Calculated properties

crystal, space group, case, theory, remark, result
SiH2I adsorbate on Si-terminated RhSi(011) with the MnP structure (lattice axes b < a < c), -, -, optB88-vdW//rev-vdW-DF2, the same calculation in rev-vdW-DF2 missed its lab check, "formation energy taking SiH4(g), HI(g) and H2(g) as reference states -2.23 eV"
"BPSG (Si28B6P4O75 model, Si:B:P = 14:3:2)", -, "reaction Si-O + HF → Si-F + H-O of one molecule with one Si-O bond, attack at the Si of one SiO4 unit, 1.61 Å bond taken as typical, leaving O shared by 2 Si with a bridging angle of 150°", transition-state theory on r2SCAN+rVV10, not checked against measurements; the glass is a bond-switching model; may be several orders of magnitude too high; no tunnelling or back reaction, "log10 of the rate constant in s⁻¹ from the pre-reaction complex at 25 °C -11.4; log₁₀ k_eff (effective rate per bond in s⁻¹, equilibrium with 1 bar gas, 25 °C) -11.6"
rhodium aluminide (RhAl), "Pm-3m, cubic", Cl dopant on a Rh site, r2SCAN meta-GGA, -, "defect relaxation volume (216-site supercell) 9.0 Å^3; minimum interatomic distance between the defect atom and Al 2.42 Å; Cl defect-atom offset from the site center, Δr 0.54 Å; net atomic charge of the Cl defect atom from Bader analysis -1.13 e"
tungsten, Im-3m, "[1-11]-oriented step edge on the (110) face, vicinal (4 3 -1), 9.0 Å terraces, step height 1 ML, no reconstruction, W site with CN = 12 for r_cut = 3.28 Å", DFT (PBEsol), -, outward displacement from the bulk position normal to the vicinal surface 0.05 Å; average bond length change relative to bulk -0.2 %; εd − EF (occupied states only) -2.65 eV
CH3C(C)C(C)CHCHCC_ads on ruthenium (0001), -, -, rev-vdW-DF2, -, closest C(ads)–Ru(surf) contact 1.93 Å; maximum C-C bond length within the adsorbate 1.50 Å
isolated Mg⁰–W⁰ atom pair, -, lowest-energy spin-unrestricted solution found, scalar-relativistic Hartree-Fock, unlike r2SCAN's, net unpaired electron count at an internuclear distance of 1 Å 4; net unpaired electron count at an internuclear distance of 1.1 Å 4; net unpaired electron count at an internuclear distance of 1.2 Å 4; net unpaired electron count at an internuclear distance of 1.3 Å 4; net unpaired electron count at an internuclear distance of 1.5 Å 6; net unpaired electron count at an internuclear distance of 1.6 Å 6
Cl loss from adsorbed MoNCl to give MoN* and Cl* on β-Mo2N(001) with Mo/N termination, -, -, r2SCAN+rVV10//rev-vdW-DF2, the same calculation in rev-vdW-DF2 missed its lab check; the saddle has no imaginary mode on a rigid slab, "intrinsic activation energy of the surface step, from the adsorbed reactant 0.79 eV"
isolated Sb⁰–Ir⁰ atom pair, -, "head-on impact, CM-frame energies, lowest electronic state obtained", scalar-relativistic PBE0, "not checked against measurements; lacks spin-orbit coupling, which matters here", internuclear separation at closest approach for E = 1 eV 1.899 Å; internuclear separation at closest approach for E = 3 eV 1.838 Å; internuclear separation at closest approach for E = 10 eV 1.700 Å; internuclear separation at closest approach for E = 30 eV 1.513 Å; internuclear separation at closest approach for E = 100 eV 1.258 Å; internuclear separation at closest approach for E = 300 eV 1.008 Å
oxygen vacancy in 4:2:3 amorphous In-Ga-Zn oxide (In:Ga:Zn cation ratio), -, mean across sites, r2SCAN meta-GGA, "a learned potential made the glass; probably too shallow; leaves out levels buried in the valence band, so may be too shallow; some of its traps are shallow in r2SCAN, and may ionise in a larger cell", "position of the filled Kohn-Sham defect state relative to the CBM, q = 0 -0.52 eV"
low-density a-InGaZnO4 model with ρ = 5.24 g·cm⁻³, -, "O atom (of a hydroxyl; neighbours In at 2.13 Å (which has 5 O), In at 2.19 Å (6 O); H at 0.987 Å; 0.99 Å from the defect) at interstitial H (charge +1; as a hydroxyl; nearest metals In at 2.6 Å, In at 2.6 Å, In at 2.9 Å, Ga at 3.1 Å and In at 3.1 Å)", r2SCAN meta-GGA, "not checked against measurements; a learned potential made the glass; without the cell's charged background, about 0.2 eV higher per unit of positive charge; with the core hole its sign may differ", "O 1s BE shift (initial state only) vs. mean O BE of the defect-free film 0.38 eV; ΔEB(O 1s, initial state) with respect to the same site in the defect-free cell 0.87 eV"
reaction S2Cl2(g) + e⁻ → SCl⁺(g) + SCl(g) + 2e⁻, -, parent molecule: disulfur dichloride, B2GP-PLYP-D3(BJ)//ωB97X-D3(BJ), not checked against measurements, "Eth (thermochemical, 0 K) 12.10 eV"
monolayer WS2 with an adsorbed Ru_3 cluster, -, "putative global minimum, unreacted with the surface", rev-vdW-DF2, the same calculation in r2SCAN+rVV10 missed its lab check, "binding energy per atom relative to isolated adatoms (positive = bound) 1.04 eV; formation energy per atom with respect to bulk metal 3.25 eV; cohesive energy per atom of the adsorbed cluster, including its bonding to the surface, vs. free atoms (positive = bound) 3.91 eV"
Cu, Fm-3m, "solute Mn on the (111) surface, unreconstructed, with the B step (close-packed, with a triangular microfacet), on the vicinal (332) surface with terraces 11.7 Å wide, one Mn per 7.6 Å of step, with Mn attached to the step as an adatom", RPBE on rescaled PBEsol geometries, -, Mn magnetic moment 4.2 μ_B
cyclo[C(CH2)CHCHCHCH]_ads → cyclo[C(CH)CHCHCHCH]_ads + H_ads at the iridium (111) surface, -, -, optB88-vdW//rev-vdW-DF2, the same calculation in rev-vdW-DF2 missed its lab check, "intrinsic activation energy of the surface step, from the adsorbed reactant 1.21 eV; energy of the activated complex relative to the reactant in the gas phase -2.30 eV"
gas-phase reaction Ge(NHtBu)4 → Ge(NH2)(NHtBu)3 + Me2C=CH2, -, -, transition-state theory on PBE0-D3(BJ), not checked against measurements, lg(k∞/s⁻¹) at T = 200 °C -16.1; lg(k∞/s⁻¹) at T = 300 °C -11.0; lg(k∞/s⁻¹) at T = 400 °C -7.4
atomic P on the Al-terminated RuAl(100) surface, -, "1.4 P atoms/nm², most stable site", rev-vdW-DF2, -, "lowest of the three P normal-mode frequencies in a rigid host 188 cm⁻¹; middle of the three vibrational frequencies of P (host atoms fixed) 193 cm⁻¹; ν_max(P) (highest of 3 modes, fixed host) 257 cm⁻¹"
body-centered cubic niobium, -, "B_i migration, path: the lowest for long-range travel", r2SCAN meta-GGA, an unconfirmed saddle; the same calculation in PBEsol missed its lab check, "migration volume (positive if pressure raises the barrier) 0.3 Å^3; rate of change of the diffusion barrier with equibiaxial tensile strain in the (110) plane, lowest value over orientations -48 meV/%; strain derivative of the migration barrier for biaxial strain in the (110) plane (tensile positive), maximum over orientations 91 meV/%; lower limit over orientations of the slope of hopping barrier versus tensile strain, uniaxial loading along [100] -50 meV/%; highest change in migration barrier per unit tensile strain over all orientations, uniaxial stress along [100] 97 meV/%"
the reaction CoCp(CO)2(g) + SiHCl3(g) + 3/2 H2(g) → CoSi(s) + CpH(g) + 2 CO(g) + 3 HCl(g), -, -, ωB97M(2) with measured sublimation enthalpies and rev-vdW-DF2's formation energy of the solid, the same calculation in ωB97M-V missed its lab check, heat of reaction at 298 K (ΔH) 3.97 eV
unimolecular decomposition of the free MoF2Cl3 cation to F + MoFCl3⁺, -, -, ωB97M-V//ωB97X-D3(BJ), not checked against measurements, dissociation energy D_0 2.96 eV
(101) surface of α-cristobalite SiO2 with a single-silanol density of 4.9 nm⁻², -, "N atom (in C9H24HfN3; bonded to 2 C and Hf; one of 3 alike) of the adsorbed product of the step O-H* + Hf(NEtMe)4 → O-Hf(NEtMe)3* + HNEtMe, adsorbed at an areal density of 0.61/nm²", HSE06 ΔSCF on r2SCAN+rVV10 geometries, not checked against measurements; the product may have lower forms, EB(N 1s) − EB(N 1s of N bonded to 2 C and one Hf in gaseous TEMAH) 0.17 eV
single Zn atom on free-standing monolayer 1H-MoSe2 with a single Mo vacancy, -, in its adsorbed configuration, r2SCAN+rVV10, this method missed its lab check, d⊥ from the sheet mid-plane 0.37 Å
amorphous TiO2 surface bearing 4.1 OH groups per nm², -, "reaction O-H* + Ru(EtCp)2 → O-Ru(EtCp)* + EtCpH (Ru(EtCp)2 = bis(ethylcyclopentadienyl)ruthenium) at a full inhibitor layer of (dimethylamino)trimethylsilane (bound by SiMe3(NMe2) + H* → SiC3H9* + C2H7N; 3.4 per nm²), less one molecule per cell,, A = 1.46 nm² per cell", r2SCAN+rVV10, one patch of a glass that a learned potential made, "reacting H-C distance at the transition state 1.39 Å; reacting Ru-O distance at the transition state 2.14 Å; reacting O-H distance at the transition state 1.22 Å; reacting Ru-C distance at the transition state, shortest of 5 2.16 Å; d(Ru–C)_TS, longest of 5 reacting pairs 3.09 Å"
4H-silicon carbide, -, "point defect Ti_i, spin state with total moment 0 μB for defect charge +4 and 1 μB for defect charge +3", r2SCAN meta-GGA, an unsure charge correction; one charge would lose its carrier to a band; this method missed its lab check, trap level Et − Ev (4+/3+) -0.05 eV; trap depth Ec − Et (4+/3+) 2.65 eV
the fcc Cu(111) / FeB-type TiSi(010) junction, -, "listed from the bottom up, matched at 12:2 surface cells, strained by up to 0.7%, close-packed rows parallel", RPBE, the same calculation in r2SCAN missed its lab check; an idealized interface, work of adhesion between the lower Cu and the upper TiSi 2.01 J/m²